{"formula": "Cu12Si", "sg": "Im-3", "case": "(100) surface", "xc": "DFT (r2SCAN)", "surface energy [J/m2]": 1.6}
{"formula": "Ga12PdY4", "sg": "Im-3m", "xc": "DFT (r2SCAN)", "formation energy [eV/atom]": -0.6}
{"formula": "Zn12Mg2CaGeF32 (010) surface", "sg": "C2", "xc": "r2SCAN+rVV10", "surface energy [J/m2]": 0.7}
{"formula": "NiAs-type MgS", "observed": "MgS (Fm-3m): cohesive energy = 185 kcal/mol, or 4.01 eV per atom (298 K); MgS (cubic, Fm-3m): density = 2.68 g/cm³ (298 K)", "xc": "DFT (r2SCAN)", "density [g/cm³]": 2.65, "energy above competing phases [meV/atom]": 32, "cohesive energy [eV/atom]": 3.98}
{"formula": "WTeSe", "sg": "P6_3mc", "xc": "r2SCAN+rVV10", "density [g/cm³]": 9.40, "energy above competing phases [meV/atom]": 44, "cohesive energy [eV/atom]": 4.85}
{"formula": "HfSc15Zn7TlO32", "sg": "Cm", "xc": "r2SCANh", "magnetic moment [μB/atom]": 0.0}
{"formula": "Cd2PdO4", "sg": "P4122", "xc": "hybrid DFT (HSE06)", "computed band gap [eV]": 2.5}
{"formula": "Sc5Au3Ag2O10", "sg": "Cmcm", "case": "N_O center", "xc": "the study of a defect (r2SCAN, against HSE06's band edges, with one trapped carrier's self-interaction removed)", "defect's formation energy in mid-gap, under the growth that favours it [eV]": 4.24}
{"formula": "ThAl2SrO6", "sg": "P4/mmm", "xc": "a fit to the RPA's screening (on r2SCAN's bands)", "inverse range of the screening [Å⁻¹]": 1.51}
{"formula": "W4Ti3Zr3Se6S14", "sg": "P3", "xc": "r2SCAN+rVV10", "formation energy [eV/atom]": -1.2}
{"formula": "Al22Ca3N24", "sg": "P-3m1", "case": "V_N⁰ center", "xc": "DFT (r2SCAN)", "change of the net moment by a vacancy [μB]": 0.15}
{"formula": "Ag3LuSb2S6", "sg": "R3", "xc": "r2SCAN+rVV10", "computed band gap [eV]": 1.5}
{"formula": "Pd5Ni4Ti2Lu (113) surface", "sg": "P4/mmm", "case": "no spin", "xc": "DFT (r2SCAN)", "work function [eV]": 4.6}
{"formula": "Pd6TaNa (201) surface", "sg": "P4/mmm", "xc": "DFT (r2SCAN)", "work function [eV]": 4.2}
{"formula": "Ac4TeS5", "sg": "Cc", "xc": "r2SCAN+rVV10", "formation energy [eV/atom]": -2.4}
{"formula": "VO[BO2F(OH)]", "sg": "P-1", "xc": "r2SCAN+U+rVV10", "density [g/cm³]": 2.64, "energy above competing phases [meV/atom]": 82}
{"formula": "Ga3Ru4As3", "sg": "C222", "xc": "r2SCAN+rVV10", "magnetic moment [μB/atom]": 0.0}
{"formula": "Sr15LaCr15PaO64", "sg": "P-4", "xc": "DFT (r2SCAN)", "density [g/cm³]": 4.31, "energy above competing phases [meV/atom]": 49, "cohesive energy [eV/atom]": 5.40}
{"formula": "Zn3Hg3Se4S2", "sg": "P-42_1m", "xc": "DFT (r2SCAN)", "electronic permittivity by r2SCAN": 7.90}
{"formula": "SrCs2Br4", "sg": "Cmce", "xc": "DFT (r2SCAN)", "formation energy [eV/atom]": -2.2}
{"formula": "PdLa4O7 (20-1) surface", "sg": "C2/m", "xc": "DFT (r2SCAN)", "ionization potential [eV]": 4.4}
{"formula": "TiNi5Te2", "sg": "I4/mmm", "xc": "DFT (r2SCAN)", "shear modulus [GPa]": 30, "Young's modulus [GPa]": 70}
{"formula": "orthorhombic ZnSiN2 (210) surface", "xc": "r2SCAN+rVV10", "remark": "may be polar", "surface energy [J/m2]": 2.6}
{"formula": "Ag24(CO4)(AsO4)6(SO4)", "sg": "R3", "xc": "hybrid DFT (HSE06)", "magnetic moment [μB/atom]": 0.0}
{"formula": "Zr2ScNaN4", "sg": "R-3m", "xc": "hybrid DFT (HSE06)", "computed least direct gap [eV]": 3.14, "computed band gap with spin-orbit coupling [eV]": 2.31}
{"formula": "3R-AlCuO2", "xc": "r2SCAN+rVV10", "magnetic moment [μB/atom]": 0.0}
{"formula": "In8ZrRu(BO3)10", "sg": "P1", "xc": "DFT (r2SCAN)", "volume [Å³/atom]": 10}
{"formula": "Cu7Mo3O20ClH", "sg": "P1", "xc": "hybrid DFT (HSE06)", "volume [Å³/atom]": 14}
{"formula": "Al5Co6Y7", "sg": "Pmc2_1", "case": "V_Y⁰ center, Y-rich", "xc": "DFT (r2SCAN)", "formation energy [eV]": 0.1}
{"formula": "V6Hf2Co2TlNa5O24", "sg": "C2/c", "xc": "DFT (r2SCAN)", "bulk modulus [GPa]": 79}
{"formula": "Ra3H (10-10) surface", "sg": "P6_322", "xc": "RPBE", "adsorption energy of N by RPBE [eV]": -0.64}
{"formula": "WP12O24", "sg": "P-1", "xc": "DFT (r2SCAN)", "formation energy [eV/atom]": -1.9}